Calculated properties

* a-SiOCN (11 at.% H, Si40O40N18C10H14 supercell), reaction Si-O + H2O → Si-OH + H-O of one molecule with one Si-O bond, attack at the Si of one SiO3N1 unit, 1.62 Å bond taken as typical, leaving O shared by 2 Si with a bridging angle of 120°: r2SCAN on r2SCAN+rVV10 geometries (remark: not checked against measurements; the glass is a bond-switching model) pre-reactive complex energy relative to the separated reactants (free molecule and empty glass) -0.46 eV
* amorphous Si3N4 surface with 4.3 NH2 nm⁻² and 4.3 NH nm⁻², reaction N-H* + Ru(PhEt)(Et-chd) → N-Ru(Et-chd)(PhEt·H)* (Ru(PhEt)(Et-chd) = (1-ethyl-1,4-cyclohexadiene)(ethylbenzene)ruthenium) at a full inhibitor layer of acetylacetone (enol) (bound by Hacac + NH2* → C5H7O2* + NH3; 3.4 per nm²), less one molecule per cell,, 10 Pa gas pressure, 1.16 nm² cell: transition-state theory on rev-vdW-DF2//r2SCAN+rVV10 (remark: not checked against measurements; a higher saddle may lie on the way; its edge-sharing tetrahedra may be unusually reactive; one patch of a glass that a learned potential made; the product can fall back, so it assumes a further step that takes 1 s; the slab has a lower form; with estimated vibrations) log10 of the net rate per site in s⁻¹ at 150 °C, for this reaction in the absence of competing ones -40.4, log10 of the net rate per site in s⁻¹ at 250 °C, for this reaction in the absence of competing ones -35.7, log10 of the net rate per site in s⁻¹ at 350 °C, for this reaction in the absence of competing ones -32.5
* initially clean W(110) after adsorption of 10.6 F atoms per nm², reaction 1/2 F2(g) → F(surface), 0.85 nm² slab cell: RPBE//r2SCAN+rVV10 (remark: r2SCAN+rVV10 missed its lab check) mean energy change of the reaction on going from zero to this coverage -3.53 eV, mean differential reaction energy over the coverage step from 7.1 per nm² to this coverage -3.49 eV
* substrate-free ZrO2 film with a thickness of 3 cation layers, cut parallel to the (001) plane of the polar Pca21 crystal, polarization along c, 1 F⁻ adsorbed on the positive surface and 1 O replaced by F on the negative surface per 27 Å² cell: r2SCAN+rVV10 (remark: not checked against measurements) cation layer 1–2 spacing change vs. bulk (layer 1 at the positive polar face) -4.8 %, cation layer 2–3 spacing change vs. bulk (layer 1 at the positive polar face) -2.0 %
* gaseous AlO(OH), name: hydroxooxoaluminium: r2SCAN-D4//ωB97X-D3(BJ) (remark: not checked against measurements) vertical IP 9.92 eV, adiabatic ionisation energy 9.64 eV, electron affinity at the fixed neutral geometry 0.88 eV, adiabatic EA 1.37 eV, vertical detachment energy of the anion 2.18 eV
* gas-phase H-loss channel [TiHF]⁺ → [TiF]⁺ + H: ωB97M-V//ωB97X-D3(BJ) (remark: not checked against measurements) dissociation energy D_0 2.07 eV
* methylated amorphous SiO2 as a model for SiOCH, with 2.8 Si–CH3 nm⁻² and 1.4 OH nm⁻², dicarbonyl(cyclopentadienyl)cobalt adsorbed, in-plane cell area 1.45 nm²: rev-vdW-DF2//r2SCAN+rVV10 (remark: not checked against measurements; one patch of a glass that a learned potential made; the slab may have a lower form) adsorption energy for molecular (undissociated) adsorption, negative if favourable -0.63 eV
* InP (indium phosphide) (F-43m, No. 216), (111)[11-2] shear with a fixed superimposed hydrostatic pressure of 8 GPa, other stresses relaxed to their hydrostatic values, stress and strain in excess of the hydrostatic preload: DFT-r2SCAN length of the most stretched In–P bond at 0% shear strain 2.478 angstrom, length of the most stretched In–P bond at 1.4% shear strain 2.479 angstrom, length of the most stretched In–P bond at 3.5% shear strain 2.480 angstrom, length of the most stretched In–P bond at 7% shear strain 2.483 angstrom, length of the most stretched In–P bond at 10.5% shear strain 2.486 angstrom, length of the most stretched In–P bond at 14% shear strain 2.490 angstrom
* hydrolytic cleavage of the silicon–nitrogen bond of the SiCN model compound Si(NH2)3-N(CH3)SiH3 facilitated by aqueous H3PO4, 1 M etchant, 3 more waters treated explicitly, associative channel: r2SCAN-D4/SMD//B3LYP-D4 (remark: this method missed its lab check; probably overstates the barrier, as another protonated group would leave first; rough, as its top isn't a saddle; B3LYP-D4 and ωB97M-V disagree, so the saddle may be misplaced; ωB97M-V's Si-N barriers are far below those from measured etch rates) free energy of activation ΔG_act (25 °C, max. rise from reactants or any prior minimum) 70.4 kJ mol⁻¹, log10 of the Eyring rate constant per bond (s⁻¹) at 25 °C and 1 M etchant 0.5
* planar-constrained hexagonal h-Al0.83Sc0.17N with 33.3% of the cations replaced by Ga, cell and ions relaxed to zero stress, single Al24Ga16Sc8N48 SQS cell: DFT-r2SCAN cell parameter a 3.371 angstrom, cell parameter c 4.377 angstrom
* interstitial H in non-crystalline InGaZnO4, structure 7, 168 atoms per cell: HSE06 + transition-state theory with r2SCAN prefactors (remark: a learned potential made the glass; the activation energy is too high, to judge by measurements) log10 D (cm²/s) at 100 °C, q = +1 -17.7, log10 D (cm²/s) at 200 °C, q = +1 -14.3, log10 D (cm²/s) at 300 °C, q = +1 -12.1, log10 D (cm²/s) at 400 °C, q = +1 -10.5
* a free-standing (112) film of 8 cation layers cut from tetragonal (P42/nmc) HfO2, indexed on a 3.6 × 3.6 × 5.2 Å cell, at -3% biaxial strain, bare: HSE06 on r2SCAN+rVV10 geometries (remark: not checked against measurements; it may have no barrier to the lower form; only metastable; the k-mesh can miss a band edge) mean ionization potential (IP) of the top and bottom surfaces 6.71 eV, electron affinity averaged over both surfaces 1.91 eV, calculated band gap (counting any surface states) 4.80 eV
* C_S point defect in suspended monolayer 1T-SnS2: r2SCAN+rVV10 (remark: the same atoms are lower as another defect; such values missed their lab check) E(1+/0) - E_VBM 1.17 eV, E_CBM - E(1+/0) 0.78 eV, vacuum-referenced (+1/0) charge transition level -5.94 eV
* diffusion of the interstitial H along the Σ3 (112)[1-10] symmetric tilt grain boundary in rock-salt TiN: RPBE (remark: not checked against measurements) defect formation energy at the boundary minus that of the same defect in bulk TiN -2.56 eV
* gaseous CHBr3, name: tribromomethane: binary-encounter-Bethe (BEB) theory on Hartree-Fock orbitals with an ωB97M-V threshold (remark: not checked against measurements) Maxwellian electron-impact ionization rate coefficient at Te = 2 eV 3.5e-16 m³/s, Maxwellian electron-impact ionization rate coefficient at Te = 3 eV 3.1e-15 m³/s, Maxwellian electron-impact ionization rate coefficient at Te = 5 eV 2.1e-14 m³/s, Maxwellian electron-impact ionization rate coefficient at Te = 10 eV 1e-13 m³/s
* bare Co(0001), bis(ethylcyclopentadienyl)ruthenium adsorbed on a full inhibitor layer of 3-hexyne (bound by hexyne → C6H9* + ½ H2; 3.4 per nm²), 1.47 nm² cell: r2SCAN+rVV10 shortest H(molecule)–H(inhibitor) distance 2.15 angstrom, Ru height of the precursor above the pristine layer's top heavy atom 2.4 angstrom, q_Bader of the adsorbed molecule 0.01 e
* second transition state in the aqueous oxidation of the Si-H bond of SiH2F-H by H2O2, 3 further explicit waters, etchant at 1 mol/L, multistep oxidation; at this point: 2 H transfers: B3LYP-D4/C-PCM Si–H distance to the leaving group 1.491 angstrom, imag. freq. (abs. value) 478 cm-1
* gas-phase dissociation Mo(NtBu)(OH)⁻ → Mo(OH) + NtBu⁻: ωB97M-V//ωB97X-D3(BJ) (remark: not checked against measurements) dissociation energy D_0 5.43 eV
* gallium zinc oxide (amorphous, 1 Ga per 1 Zn), O atom (bonded to 1 Ga and 2 Zn; 3.12 Å from the defect) at an O vacancy (charge 0; the missing O was bonded to 2 Ga and 2 Zn; nearest metals Zn at 1.7 Å, Ga at 1.8 Å, Ga at 1.8 Å, Zn at 2.6 Å and Zn at 3.1 Å): LAK on r2SCAN geometries (remark: such values missed their lab check; a learned potential made the glass; the sign means little, as η is near 1) ¹⁷O NMR quadrupolar coupling parameter C_Q -4.39 MHz
* orthorhombic Hf0.5Zr0.5O2 between TiN(111) electrodes with 5.6 more O per nm², added O atom (bonded to 4 Ti at 1.91 to 2.00 Å; 2.6 Å into the electrode from the electrode's outer plane that the polarization points towards) at interstitial O (2.6 Å into the electrode from the electrode's outer plane that the polarization points towards) in a stack: LAK ΔSCF on r2SCAN geometries (remark: atoms' shifts narrowly missed their lab check; one small model of the interface; the oxide has a head-to-head domain wall; the shift's zero is unsure by a few tenths of an eV; includes this model's interface dipole) core-level O 1s binding-energy shift (relative to the mean line 3 to 5.5 Å from the metal in the orthorhombic Hf0.5Zr0.5O2 without the defect) -1.69 eV
* rutile TiO2 (P42/mnm), interstitial H next to interstitial H, charge +2, C1 symmetry, local vibrational mode: the 2nd highest of 4, mainly a stretch of O-H: PBEsol at r2SCAN's lattice (remark: the perfect host has unstable modes in r2SCAN) wave number within the harmonic approximation 3280 cm-1
* SiC (silicon carbide) (P63mc, No. 186), (0001) I3 (T2) stacking fault, periodic images 50 Å apart: TASK on r2SCAN geometries (remark: not checked against measurements) calculated bandgap of the fault-free crystal 3.053 eV
* one Li atom on free-standing monolayer 1H-WSe2 with O in place of one Se of the upper face: r2SCAN+rVV10 (remark: this method missed its lab check) adsorption energy at the most stable site, relative to the isolated atom (positive = bound) 1.72 eV, transition-state energy for penetration relative to the free atom 2.27 eV, energy relative to bulk Li at its deepest site -0.10 eV, energy relative to bulk Li at the transition state for passing through 3.89 eV, energy of the most strongly bound site measured from the adatom state on the pristine sheet -0.52 eV, energy at the through-sheet saddle point with respect to an adatom on the defect-free sheet 3.47 eV
* gas-phase dissociation AsMe2(NCO)⁺ → AsMe2 + NCO⁺: ωB97M-V//ωB97X-D3(BJ) (remark: not checked against measurements) dissociation energy D_0 6.55 eV